First-principles data

SnZnLa2O6 (space group P21/c, #14), carriers: holes; DFT-HSE06; min[E_VB1(k) − E_VB2(k)] for the top two valence bands near the VBM (HSE06): 0.00 eV